Q: What does DFT-PBEsol give for a neutral Al vacancy (next to 1 N) in Al₃NP₂ (No. 186) (48-atom cell) (remark: doubtful)?
A: The net spin moment of the cell is 0.324 μB and the largest spin moment on one atom is 0.079 μB.

Task: estimate the DFT-r2SCAN result for a Na atom occupying an Ag lattice site (site 1 of 3) in SnAg₂Se₃ (No. 43) (1 in 8) (remark: doubtful: it includes the strain energy of another functional's geometry).
Answer: substitution energy -1.84 eV

Q: What does DFT-r2SCAN give for Mn₄GeS₈ (001) (No. 216) (9.3 Å film)?
A: The mean distance to the nearest neighbour is 2.329 Å, the distance between the film's outermost nuclei is 7.807 Å and the shortest distance between two atoms is 2.287 Å.

Task: estimate the PET-OMat-S (machine-learned potential) result for a neutral N vacancy (site 2 of 5) in Ga₃Sr₃N₅ (No. 2) (44-atom cell, from the pure elements).
Answer: defect formation energy 1.55 eV

Q: What does SOGGA give for Ir substituting for Co in hcp Co (P63/mmc) (1 in 36) (remark: doubtful: it includes the strain energy of another functional's geometry)?
A: The substitution energy is 0.25 eV.

Q: What does DFT-r2SCAN give for a Zr atom occupying a Hf lattice site in AlFe₄Hf (No. 216) (1 in 4)?
A: The lattice constant a is 6.854 Å, the mean distance from the doped site to its 16 nearest neighbours is 2.885 Å and the change in volume per atom is 0.471 %.

Q: What does DFT-r2SCAN give for SnGa₄Mg₂GeN₈ (No. 38) (remark: doubtful)?
A: The hole mass (harmonic mean over directions) is 1.238 m_e.

Task: estimate the r²SCAN+rVV10 result for a 2D sheet of VSe₂ (No. 160) (2 layers).
Answer: calculated band gap 0.27 eV